Computed values

gas-phase electron-impact dissociative ionization Ge(SiH3) + e⁻ → Ge⁺ + SiH3 + 2e⁻
functional: CCSD(T)//ωB97X-D3(BJ)
remark: not checked against measurements
thermodynamic threshold (T = 0 K): 10.10 eV

boron nitride (BN) (F-43m, cubic), C_N at the (111) intrinsic stacking fault, net charge -1 e
functional: DFT-r2SCAN
remark: not checked against measurements
dopant segregation energy at the site closest to the fault plane, taken from the side of the polar fault with the lower dopant energy, negative values meaning segregation is favored: 0.021 eV
minimum segregation energy over sites near the planar fault, for the side of the polar fault on which the defect has the lower energy, negative if bound to the fault: -0.027 eV

the gas-phase reaction TiCp2(NEtMe)2 → TiCp2(NEtMe) + NEtMe
functional: a collision-limit estimate on PBE0-D3(BJ)
remark: not checked against measurements
log10 of an upper bound on the high-pressure rate constant in s⁻¹ at 200 °C: 3.3
log10 of an upper bound on the high-pressure rate constant in s⁻¹ at 300 °C: 6.4
log10 of an upper bound on the high-pressure rate constant in s⁻¹ at 400 °C: 8.6

the product complex of the gas-phase ligand exchange HfCl4 + Zn(C2H5)2 → Hf(C2H5)Cl3 + Zn(C2H5)Cl, singlet
functional: r2SCAN-D4//ωB97X-D3(BJ)
remark: not checked against measurements
enthalpy change from the free reactants at 298 K: -45.7 kJ mol⁻¹

diamond cubic silicon (Fd-3m, cubic), Al_Si–Cr_i pair, charge 0, spin 5/2, about C3v symmetry, nucleus: Si with 3 Si at 2.34 to 2.39 Å, 1 Al at 2.48 Å and 1 Cr at 2.73 Å, 2.73 Å from the atom with the most spin, mean of 3 alike
functional: PBEsol on HSE06 geometries
remark: the isotropic part lacks core polarization
²⁹Si isotropic hyperfine coupling constant: 1.74 MHz
anisotropic HF interaction constant b for ²⁹Si (defined by A∥ = a + 2b): -1.89 MHz

wurtzite-phase ZnO(0001) hydroxylated to a coverage of 5.6 bridge-bonded OH per nm², reaction Hf(NMe2)4 → Hf(NMe2)3* + NMe2* (with further changes of bonds; Hf(NMe2)4 = tetrakis(dimethylamido)hafnium), lateral cell area 1.08 nm², under 10 Pa of gas
functional: transition-state theory on r2SCAN+rVV10
remark: this method missed its lab check on sticking probabilities; crowded by its periodic images; the polar slab has an unscreened field; the saddle may be that of another motion; with estimated vibrations
log10 of the reactive sticking coefficient at 250 °C: 0.0

pristine tungsten (110) substrate, surface W atom (bonded to 10 W, and to C of the adsorbate; level with the adsorbate-free surface's top heavy atom) beside intact adsorbed 1,2,4-triazole, surface coverage 0.88 nm⁻²
functional: r2SCAN+rVV10
minimum W–W bond length: 2.69 angstrom
longest W–W bond: 3.18 angstrom
W–C(ads) bond length: 2.38 angstrom

clean NiSi(010) (Pnma setting, b the shortest axis), Br atom (bonded to H, and to Ni of the surface) of intact adsorbed HBr, surface coverage 0.89 nm⁻²
functional: RPBE ΔSCF on r2SCAN+rVV10 geometries
remark: not checked against measurements; the thin slab distorts; the surface is metastable, as it has a lower form; at best metastable, as a reacted form is lower
Br 3d5/2 binding energy shift relative to Br bonded to H in gas-phase HBr (work function of the adsorbate-free surface added): -2.13 eV

NiPRh (P4/nmm, tetragonal), after r2SCAN structural relaxation
functional: DFT-r2SCAN
average Fermi velocity: 6.51 ×10⁵ m/s

Ni3Si (Pm-3m)
functional: DFT-r2SCAN
average Bader charge of Ni: -0.16 e
average Bader charge of Si: 0.47 e

surface reaction Al(CH3)3F_ads → Al(CH3)2F_ads + CH3_ads on RuAl(100), Al termination
functional: harmonic transition-state theory on optB88-vdW//rev-vdW-DF2
remark: the same calculation in rev-vdW-DF2 missed its lab check on barriers; the saddle has no imaginary mode on a rigid slab
lg(k_fwd/s⁻¹) at 200 °C: 11.7
lg(k_fwd/s⁻¹) at 300 °C: 11.9
lg(k_fwd/s⁻¹) at 400 °C: 11.9
log10(k_rev/s⁻¹) at 300 °C, per site at unit coverages: 8.3

gaseous GaEt3, name: triethylgallium (TEGa)
functional: binary-encounter-Bethe (BEB) theory on Hartree-Fock orbitals with an ωB97M-V threshold
remark: not checked against measurements
Maxwellian electron-impact ionization rate coefficient at T_e = 2 eV: 5.9e-16 m³/s
Maxwellian electron-impact ionization rate coefficient at T_e = 3 eV: 4.3e-15 m³/s
Maxwellian electron-impact ionization rate coefficient at T_e = 5 eV: 2.7e-14 m³/s
Maxwellian electron-impact ionization rate coefficient at T_e = 10 eV: 1.4e-13 m³/s

amorphous ternary oxide containing gallium and zinc in a mole ratio of 1 to 1, O atom (neighbours Ga at 1.85 Å (which has 3 O), Ga at 1.90 Å (4 O), Zn at 1.96 Å (4 O); 3.06 Å from the defect) at an O vacancy (charge +1; the missing O was bonded to 1 Ga and 3 Zn; nearest metals Ga at 1.8 Å, Zn at 2.1 Å, Zn at 2.7 Å, Ga at 2.8 Å and Zn at 3.1 Å)
functional: HSE06 on r2SCAN geometries
remark: a learned potential made the glass; this form is never the stable one in HSE06
integrated s spin density within the atom's PAW sphere: 0.005 electrons
p contribution to the atom's net spin in its projector augmented-wave (PAW) sphere: 0.056 electrons

(0001) face of beta-Si3N4 carrying 6.0 NH2 sites and 6.0 NH sites per nm², band of the symmetric C-H stretch of CH3 bonded to C (3 modes per cell) at the reacting site after the step N-H* + Hf(NEtMe)4 → N-Hf(NEtMe)3* + HNEtMe, cell covering 1.5 square nanometres
functional: DFT-PBEsol
remark: such values missed their lab check in r2SCAN+rVV10; the product may have lower forms
ω_harm (intensity-weighted mean): 2940 cm-1

a-In–Ga–Zn–O with cation ratio In:Ga:Zn = 2:3:1, O atom (bonded to 1 In, 1 Ga and 2 Zn; 3.06 Å from the defect) at an O vacancy (charge 0; the missing O was bonded to 1 In and 3 Ga; nearest metals In at 1.8 Å, Ga at 2.0 Å, Ga at 2.3 Å, Ga at 2.3 Å and Zn at 3.5 Å)
functional: HSE06 on r2SCAN geometries
remark: such values missed their lab check; a learned potential made the glass
nuclear quadrupole coupling constant C_Q of ¹⁷O: -3.03 MHz

W2 cluster adsorbed on monolayer MoTe2, lowest total energy among the structures sampled, no cluster-surface reaction
functional: r2SCAN+rVV10
remark: this method missed its lab check; rests on an intact structure that is metastable against reacting with the surface
excess energy per atom relative to the bulk metal: 5.46 eV
mean adsorption energy per atom relative to free atoms (positive = exothermic): 2.90 eV

180° domain wall on (100) in polar orthorhombic (Pca21) HfO2, tetragonal pattern preserved, polar layers shifted by one half of the cell, strained -1% biaxially across the polar axis
functional: DFT-r2SCAN
remark: not checked against measurements
polarization change across the domain wall, O staying in its cation tetrahedron: 110.9 μC/cm2

polar Pca2₁ ZrO2 containing Al on 6.25% of cation sites together with compensating O-site vacancies on 1.56% of O sites, ε = -2% (biaxial), (001) film, Zr30Al2O63 SQS supercell, uniform P reversal along the tetragonal-mediated path
functional: r2SCAN+rVV10
transition-state cell volume normalized per cation site: 32.75 Å^3
computed band gap (at the transition state): 4.00 eV

am-SiO2 with a surface OH concentration of 4.1 per nm², C atom (in a molecule with no bond to the surface; bonded to 2 H, N and C; one of 4 alike) of intact adsorbed SiH2(NEt2)2, surface coverage 0.69 nm⁻²
functional: r2SCAN ΔSCF on r2SCAN+rVV10 geometries
remark: its lab check passed, but had no case like this; one small patch, and a learned potential made the glass; the surface is metastable, as it has a lower form
C 1s core ionization energy (relative to the vacuum level of the surface with no adsorbate, calibrated using one experimental peak): 291.02 eV

4H-SiC (P63mc) at a substitutional Te doping level of 3.8×10²⁰/cm³ (0.781% of Si lattice sites), uncharged dopants in a regular array, each on a hexagonal site next to 4 carbon atoms, r2SCAN lattice as before doping, 3m symmetry at the dopant, SOC ignored
functional: TASK on r2SCAN geometries
remark: not checked against measurements; another form is close in energy, and other methods may prefer it
doping-induced shift of the lowest level of the split conduction band edge: -0.020 eV
spectral weight of the lowest sublevel of the split CBM: 66 %
dopant-induced shift of the second-lowest CBM sublevel: 0.054 eV
spectral weight of the second-lowest level formed by splitting of the conduction band edge E_c: 26 %

(111) face of TiN with a full O adlayer, one-third H-capped, occupying the positions of the missing next N layer, O atom (bonded to C, and to Ti of the surface) of intact adsorbed benzaldehyde, surface coverage 1.08 nm⁻²
functional: r2SCAN ΔSCF on r2SCAN+rVV10 geometries
remark: not checked against measurements; an idealized termination; a bond of the surface opens
core-level O 1s binding-energy shift (relative to O bonded to C in gaseous benzaldehyde, after adding the adsorbate-free surface's work function): -2.78 eV
initial-state part of the O 1s shift (relative to O bonded to C in gaseous benzaldehyde, after adding the adsorbate-free surface's work function): -0.58 eV
final-state (screening) part of the O 1s shift (relative to O bonded to C in gaseous benzaldehyde, after adding the adsorbate-free surface's work function): -2.20 eV

reaction 6 Al(CH3CH(CH2)CH3)3(g) + 1/2 [ScBr3]2(g) → Al3Sc(s) + 3 Al(CH3CH(CH2)CH3)2Br(g) + 12 CH3C(CH2)CH3(g) + 6 H2(g)
functional: RPBE//rev-vdW-DF2
remark: this method missed its lab check, putting depositions too far uphill
ZPE-uncorrected reaction energy (electronic energies only): 5.37 eV
reaction free energy at 200 °C with each gas at 1 bar: -6.57 eV
reaction free energy at 300 °C with each gas at 1 bar: -8.69 eV
reaction free energy at 400 °C with each gas at 1 bar: -10.83 eV

hydrogenated amorphous silicon nitride (SiN:H) with 20% H (modelled as Si44N62H26), reaction Si-H + HF → Si-F + H2 of one molecule with one Si-H bond, at one 1.48 Å bond picked for a low transition state, with the attacked Si bonded to H at 1.48, N at 1.71, N at 1.76 and N at 1.79 Å, and the leaving H to 1 Si
functional: PBE0-D3(BJ) on r2SCAN+rVV10 geometries
remark: barely checked against measurements; the glass is a bond-switching model; other bonds change too; probably about 0.2 eV too low, to judge by coupled cluster on molecules; the highest of 2 saddles; a higher saddle may lie on the way
transition-state energy relative to the gas-phase molecule and pristine glass: 1.08 eV
activation energy relative to the molecule's lowest-energy state next to the bond: 1.93 eV

SiO2 on strained Si0.75Ge0.25(001) lattice-matched in plane to Si, Si atom (bonded to 4 Si at 2.33 to 2.36 Å; 2.1 Å into the Si0.75Ge0.25 from the interface) in a stack
functional: PBEsol ΔSCF on HSE06 geometries
remark: atoms' shifts narrowly missed their lab check; one small model of the interface; the alloy is an ordered stand-in; the frozen core made Si's shifts 12% too large in test molecules
Si 2p core-electron binding energy shift (ΔCEBE), with the Si0.75Ge0.25 interior average set to zero: -0.30 eV
Si 2p XPS shift (initial-state part, referenced to the average peak position inside the Si0.75Ge0.25): -0.42 eV
final-state part of the Si 2p CLS (vs. Si0.75Ge0.25 interior mean): 0.12 eV

the gas-phase dissociative ionization e⁻ + PHEt → PH⁺ + C2H5 + 2 e⁻
functional: ωB97M-V//ωB97X-D3(BJ)
remark: not checked against measurements
thermodynamic threshold (T = 0 K): 12.76 eV

dissociative ionization of gaseous W(CO)3(N2) by electron impact to give W(CO)2(N2) + CO⁺ + 2 e⁻
functional: r2SCAN-D4//ωB97X-D3(BJ)
remark: not checked against measurements
thermodynamic threshold (T = 0 K): 16.50 eV

ruthenium monosilicide (RuSi) (Pm-3m, cubic), freestanding 0.42 nm thick membrane with (111) surface orientation, made, 5 atomic planes, both outermost planes Si, [10-1] transport at 300 K, from projections onto atom-centered spheres
functional: DFT-r2SCAN
G_layer/G_total (ballistic, layer 1 from the top, Si): 7.7 %
G_layer/G_total (ballistic, layer 2 from the top, Ru): 39.3 %
G_layer/G_total (ballistic, layer 3 from the top, Si): 6.0 %

amorphous InGaZnO4 of low density (4.75 g/cm³), O atom (bonded to 2 Ga and 1 Zn at 1.85 to 2.00 Å), defect-free, quenched sample 6
functional: HSE06 on r2SCAN geometries
remark: such values missed their lab check; a learned potential made the glass
nuclear quadrupole coupling constant C_Q of ¹⁷O: 4.97 MHz

La–Os pair (neutral atoms, isolated), zero of energy at infinitely separated atoms, lowest electronic state obtained
functional: scalar-relativistic Hartree-Fock
remark: not checked against measurements
E_int at R = 0.4 Å: 8957.9 eV
E_int at R = 0.45 Å: 6233.5 eV
E_int at R = 0.5 Å: 4491.5 eV
E_int at R = 0.6 Å: 2480.7 eV
E_int at R = 0.7 Å: 1427.3 eV
E_int at R = 0.8 Å: 852.3 eV

gaseous [Ba(OiPr)2]2
functional: PBE0-D3(BJ)
shortest center-to-ligand Ba-O distance: 2.300 angstrom
longest Ba-O bond length, centre to ligand: 2.803 angstrom
intrinsic atomic orbital partial charge on the central barium: 1.89 e
Bader charge of the central Ba atom: 1.62 e
intramolecular distance between the two central atoms: 3.517 angstrom

gaseous Y(iPr-fmd)2, name: bis(N,N'-diisopropylformamidinato)yttrium
functional: binary-encounter-Bethe (BEB) theory on Hartree-Fock orbitals with an ωB97M-V threshold
remark: not checked against measurements; Hartree-Fock's electronic state may differ from DFT's
electron-impact TICS at 8 eV: 2.94 Å²
electron-impact TICS at 10 eV: 4.19 Å²
electron-impact TICS at 12 eV: 5.45 Å²
electron-impact TICS at 15 eV: 9.00 Å²
electron-impact TICS at 20 eV: 18.4 Å²
electron-impact TICS at 30 eV: 32.7 Å²

SiH4(ads) on clean Ti(0001), coverage 0.84 per nm², reacted: split into SiH (on Ti) and 3 × H (on Ti), 3 Si-H bonds opened
functional: vdW-DF2
remark: the same calculation in r2SCAN+rVV10 missed its lab check
adsorption energy with surface reaction, referenced to the gas-phase molecule (exothermic negative): -3.60 eV